{"compound": "PtTbP", "space_group": "P-6m2", "system": "(11-20)-oriented surface, 4.1-Å-thick slab", "method": "DFT-PBEsol", "density of states within about 0.2 eV of the Fermi level [states/eV per atom]": 2.522, "spin polarisation near the Fermi level [%]": -83.24, "largest spin moment on one atom [μB]": 5.772}
{"compound": "V5GaAl2", "space_group": "I4/mmm", "system": "(100) surface, 9.1 Å film", "method": "DFT-HSE06", "density of states within about 0.2 eV of the Fermi level [states/eV per atom]": 0.506}